DFT results

r2SCAN+rVV10 run on BaHgSn (P63/mmc) finished: −ε1/ε2 at 1064 nm = 0.00, R at 1064 nm = 59 %, T_vis (daylight, 10 nm thick film) = 38 %, reflectance contrast between polarisations at 1064 nm = 1 points